Computed values

rocksalt MgO, Os substituting for Mg, charge +1, spin 1/2, about D4h symmetry, nucleus: O with 6 Mg at 2.07 to 2.11 Å, 4.69 Å from the atom with the most spin, mean of 8 alike by DD-PBE0 on HSE06 geometries => ¹⁷O isotropic hyperfine coupling constant -0.50 MHz, ¹⁷O anisotropic HFCC A$_{aniso}$ (A∥ = A$_{iso}$ + 2A_aniso) -0.25 MHz, C$_Q$(¹⁷O) -0.12 MHz, spin density integrated over the atom's Voronoi cell 0.001 electrons
m-ZrO$_2$, N-Sc pair ($\mathrm{N_{O}}$–$\mathrm{Sc_{Zr}}$), charge +1, spin 1/2, on the O site with 3 Zr at a mean 2.09 Å, about C1 symmetry, nucleus: O with 2 Zr at 2.03 to 2.12 Å and 1 Sc at 2.12 Å, 2.65 Å from the atom with the most spin by r2SCAN on HSE06 geometries (remark: in a test radical the isotropic part was over 25% off the all-electron value) => ¹⁷O isotropic hyperfine coupling constant -6.58 MHz, ¹⁷O anisotropic HFCC A$_{aniso}$ (A∥ = A$_{iso}$ + 2A_aniso) -4.04 MHz
corundum (Al$_2$O$_3$), Mo substituting for Al, charge +2, spin 1/2, about C1 symmetry, nucleus: O with 3 Al at 1.89 to 2.07 Å and 1 Mo at 2.02 Å, 2.02 Å from the atom with the most spin by HSE06 => ¹⁷O isotropic hyperfine coupling constant -3.81 MHz, ¹⁷O anisotropic HFCC A$_{aniso}$ (A∥ = A$_{iso}$ + 2A_aniso) -6.35 MHz, C$_Q$(¹⁷O) 3.11 MHz, electric field gradient asymmetry parameter 0.11, spin density integrated over the atom's Voronoi cell 0.041 electrons, s-orbital spin population in the atom's PAW sphere 0.001 electrons
monoclinic HfO2 [P21/c], Ta on Hf's site next to Zr on Hf's site, charge 0, spin 1/2, about C1 symmetry, nucleus: O with 1 Ta at 2.15 Å, 1 Zr at 2.18 Å and 2 Hf at 2.21 to 2.27 Å, 2.15 Å from the atom with the most spin by DD-PBE0 on HSE06 geometries => ¹⁷O isotropic hyperfine coupling constant 1.45 MHz, ¹⁷O anisotropic HFCC A$_{aniso}$ (A∥ = A$_{iso}$ + 2A_aniso) -4.48 MHz, C$_Q$(¹⁷O) -1.19 MHz, spin density integrated over the atom's Voronoi cell 0.046 electrons
wurtzite ZnO [P63mc], Ag on Zn's site next to Sn on Zn's site, charge +2, spin 1/2, about C1 symmetry, nucleus: O with 3 Zn at 1.95 to 2.00 Å and 1 Ag at 2.03 Å, 2.03 Å from the atom with the most spin by DD-PBE0 on HSE06 geometries => ¹⁷O isotropic hyperfine coupling constant -25.4 MHz, ¹⁷O anisotropic HFCC A$_{aniso}$ (A∥ = A$_{iso}$ + 2A_aniso) -31.6 MHz, C$_Q$(¹⁷O) -3.26 MHz, spin density integrated over the atom's Voronoi cell 0.189 electrons
β-Ga$_2$O$_3$, Ge-Mg pair ($\mathrm{Ge_{Ga}}$–$\mathrm{Mg_{Ga}}$), charge +1, spin 1/2, on the Ga site with 4 O at a mean 1.84 Å and the Ga site with 6 O at a mean 2.00 Å, about C1 symmetry, nucleus: O with 3 Ga at 1.91 to 2.04 Å, 2.34 Å from the atom with the most spin by r2SCAN on HSE06 geometries (remark: in a test radical the isotropic part was over 25% off the all-electron value) => ¹⁷O isotropic hyperfine coupling constant -78.1 MHz, ¹⁷O anisotropic HFCC A$_{aniso}$ (A∥ = A$_{iso}$ + 2A_aniso) -59.8 MHz
cubic Y$_2$O$_3$ [Ia-3, #206], Zr-vacancy pair ($\mathrm{Zr_{Y}}$–$\mathrm{V_{Y}}$), charge -1, spin 1/2, on the Y site with 6 O at a mean 2.28 Å and the Y site with 6 O at a mean 2.28 Å, about C1 symmetry, nucleus: O with 4 Y at 2.26 to 2.32 Å, 2.79 Å from the atom with the most spin by r2SCAN on HSE06 geometries (remark: this charge is never the stable one; in a test radical the isotropic part was over 25% off the all-electron value) => ¹⁷O isotropic hyperfine coupling constant -9.62 MHz, ¹⁷O anisotropic HFCC A$_{aniso}$ (A∥ = A$_{iso}$ + 2A_aniso) -9.98 MHz
ZrSiO$_4$ [I4$_1$/amd, #141], Al-P pair ($\mathrm{Al_{Si}}$–$\mathrm{P_{Si}}$), charge +1, spin 1/2, about Cs symmetry, nucleus: O with 1 Si at 1.63 Å and 2 Zr at 2.12 to 2.31 Å, 2.79 Å from the atom with the most spin, mean of 2 alike by DD-PBE0 on HSE06 geometries => ¹⁷O isotropic hyperfine coupling constant -5.50 MHz, ¹⁷O anisotropic HFCC A$_{aniso}$ (A∥ = A$_{iso}$ + 2A_aniso) -5.65 MHz, C$_Q$(¹⁷O) 2.86 MHz, spin density integrated over the atom's Voronoi cell 0.030 electrons
HfZrO4 [Pc], Co on Hf's site, polar orthorhombic phase, Hf and Zr in alternate (001) planes, charge -1, spin 2, about C1 symmetry, nucleus: O with 2 Zr at 2.09 to 2.22 Å, 1 Co at 2.22 Å and 1 Hf at 2.23 Å, 2.22 Å from the atom with the most spin by r2SCAN on HSE06 geometries (remark: in a test radical the isotropic part was over 25% off the all-electron value) => ¹⁷O isotropic hyperfine coupling constant -11.0 MHz, ¹⁷O anisotropic HFCC A$_{aniso}$ (A∥ = A$_{iso}$ + 2A_aniso) -4.05 MHz
hafnon (HfSiO$_4$), P-Si pair ($\mathrm{P_{Si}}$–$\mathrm{Si_{Hf}}$), charge 0, spin 1/2, about C1 symmetry, nucleus: O with 2 Si at 1.66 to 1.78 Å and 1 Hf at 2.36 Å, 1.78 Å from the atom with the most spin by PBEsol on HSE06 geometries => ¹⁷O isotropic hyperfine coupling constant -98.8 MHz, ¹⁷O anisotropic HFCC A$_{aniso}$ (A∥ = A$_{iso}$ + 2A_aniso) -7.55 MHz, C$_Q$(¹⁷O) -4.62 MHz, spin density integrated over the atom's Voronoi cell 0.055 electrons
quartz (SiO$_2$) [P3$_2$21, #154], Ge-S pair ($\mathrm{Ge_{Si}}$–$\mathrm{S_{O}}$), charge +1, spin 1/2, about C1 symmetry, nucleus: O with 2 Si at 1.62 Å, 3.31 Å from the atom with the most spin by PBEsol on HSE06 geometries => ¹⁷O isotropic hyperfine coupling constant -4.54 MHz, ¹⁷O anisotropic HFCC A$_{aniso}$ (A∥ = A$_{iso}$ + 2A_aniso) -2.74 MHz, C$_Q$(¹⁷O) -4.98 MHz, spin density integrated over the atom's Voronoi cell 0.019 electrons
bixbyite In$_2$O$_3$, Al-Mg pair ($\mathrm{Al_{In}}$–$\mathrm{Mg_{In}}$), charge 0, spin 1/2, on the In site with 6 O at a mean 2.18 Å and the In site with 6 O at a mean 2.19 Å, about C1 symmetry, nucleus: O with 1 Al at 1.93 Å, 2 In at 2.25 to 2.26 Å and 1 Mg at 2.28 Å, 2.54 Å from the atom with the most spin by HSE06 (remark: a lower, rearranged state exists) => ¹⁷O isotropic hyperfine coupling constant -23.2 MHz, ¹⁷O anisotropic HFCC A$_{aniso}$ (A∥ = A$_{iso}$ + 2A_aniso) -23.7 MHz, C$_Q$(¹⁷O) -3.59 MHz, electric field gradient asymmetry parameter 0.25, spin density integrated over the atom's Voronoi cell 0.142 electrons, s-orbital spin population in the atom's PAW sphere 0.004 electrons